DFT results

substitutional Sn on Co sites at the Σ11 (113)[11̄0] STGB in fluorite CoSi₂ (GB solute coverage = 1.07 atoms nm⁻²) was studied in r2SCAN, where its closest Sn-Si approach equals 2.58 Å, its closest Sn-Co approach equals 2.64 Å and its extra boundary-normal displacement of the grains compared with the clean boundary (positive = expansion) equals 0.15 Å.

Within r2SCAN, a Ga atom (bonded to 4 O; 2.95 Å from the defect) at interstitial H (charge -1; as a hydroxyl; nearest metals Zn at 2.5 Å, Ga at 2.9 Å, In at 2.9 Å, Ga at 2.9 Å and In at 3.0 Å) in amorphous In-Ga-Zn oxide (In:Ga:Zn = 3:1:2) (remark: not checked against measurements; a learned potential made the glass; it may ionize in a larger cell; metals trap two of the electrons, and in HSE06 such forms are almost never as stable as charge +1; without the cell's charged background, about 0.2 eV higher per unit of positive charge; with the core hole its sign may differ) is found to have an initial-state contribution to the Ga 1s binding energy shift from the average over Ga atoms in the defect-free film of -0.15 eV and a Ga 1s binding energy shift in the initial-state approximation, relative to the same atom without the defect of 0.15 eV.

Within HSE06 (relaxed in HSE06), interstitial F in amorphous In-Ga oxide (In:Ga = 3:1) (at a site where it rests at charge -1 as a fluoride ion, with F bonded to Ga at 2.06 Å, In at 2.15 Å, Fermi level at the conduction band minimum, against ½F2) (remark: a learned potential made the glass; not checked against measurements; one site in one model) is found to have a formation energy in charge state -1 of -2.54 eV.

An ordered monolayer of the carboxylic acid C19H38O2 (R-COOH → RCOO* + H*, R = octadecyl, H* on a surface anion) on unmodified WO₃(001) in the monoclinic phase (molecular coverage 3.69 nm⁻², 2 per periodic cell) was studied in rev-vdW-DF2 (remark: this kind of calculation missed its lab check; such tilts were far too large; protons moved, so the layer isn't quite the equation's product), where its mean chain tilt from the substrate normal equals 49 degrees.

The etch step (*Ge)2(*GeCl)GeCl + HF(g) → (*Ge)2(*GeCl)GeF + HCl(g) (HF replacing Cl) on Cl-terminated Ge(100)-(2×1) (one Cl per dimer atom) (1.28 nm² surface cell) was studied in r²SCAN+rVV10, where its newly formed Ge–F bond distance in the product state equals 1.75 Å.

Within r²SCAN+rVV10, the etch step CCl4(g) → CCl3 (on 2 Ru) + Cl (on 3 Ru), where the CCl3 is held only through its Cl, with no bond from its C to the surface (CCl4 breaking its C-Cl bond) on clean Ru(0001) slab (1.01 nm² surface cell) (remark: not checked against measurements; no saddle was found; the barrier from the intact adsorbed state is unknown) is found to have a reaction barrier with respect to the path's starting point of 0.00 eV.

Within PBE0-D3(BJ)//ωB97X-D3(BJ), the gas-phase electron-impact dissociative ionization e + AuCl₂ → AuCl⁺ + Cl + 2e (remark: not checked against measurements) is found to have a 0 K thermochemical threshold energy of 12.92 eV.

Within r2SCAN, Mo on Si's site in 4H-SiC in P63mc (4H polytype, quasi-cubic (k) Si site, charge +2) is found to have an on-site spring constant k_min of molybdenum in the most compliant direction of 29.2 eV/Å², a middle eigenvalue of the on-site force-constant matrix of Mo of 35.3 eV/Å² and a largest eigenvalue of the on-site force-constant matrix of Mo of 35.3 eV/Å².

Within r²SCAN on HSE06 geometries, an oxygen–germanium divacancy (V_O–V_Ge) in argutite (germanium(IV) oxide) (charge -1, spin 1/2, about Cs symmetry, nucleus: Ge with 6 O at 1.87 to 1.90 Å, 1.9 Å from the atom with the most spin) (remark: the isotropic part lacks core polarization) is found to have an isotropic hyperfine coupling A_iso of the ⁷³Ge nucleus of 11.6 MHz and a ⁷³Ge anisotropic hf coupling A_aniso (A∥ = A_iso + 2A_aniso) of 0.29 MHz.

Rh on Hf's site in monoclinic HfO2 in P21/c (in its lowest form at each charge) was studied in DD-r²SCAN (remark: the supercell may bias an open shell's anisotropy; not checked against measurements), where its P_min (q = 0), lowest principal value of the elastic dipole tensor Pij (P > 0 for expansion) equals -10.5 eV, its intermediate eigenvalue of the elastic dipole tensor in charge state 0 (positive for lattice expansion) equals -2.3 eV and its elastic dipole tensor, max. principal value (q = 0, > 0 for expansion) equals 0.0 eV.

A substitutional gallium dopant in c-elemental silicon (in the q = -1 charge state) was studied in PBEsol (partly with r²SCAN force constants) + T-matrix (remark: not checked against measurements), where its ν_res for phonon scattering equals 2.8 THz.

Within PW6B95-D3(BJ)//ωB97X-D3(BJ) (ωB97X-V for some structures), the gas-phase reaction MoOCl4 + Si(OH)(OSiH3)3 → Mo(OSi(OSiH3)3)(OH)Cl4 (second reactant: a molecular model of a lone silanol; surface modeled: silica) (remark: not checked against measurements) is found to have a Δ‡H at 298 K (singlet PES, referenced to separated reactants) of 78.0 kJ mol⁻¹.